According to RPBE, the Ta-decorated Σ3(112)/[1-10] STGB in fcc-Rh (boundary loaded with 1.41 solute atoms per nm²) (remark: the same calculation in r2SCAN missed its lab check; the solute's site lies off the boundary plane) has a segregation energy from its most stable site in bulk Rh (negative if bound) (most stable site) of 0.08 eV.